Simulation summary

chromium(V) fluoride (space group C2/c) was studied in r²SCAN+rVV10, where its largest single-site spin moment (m_max) equals 0.883 μB.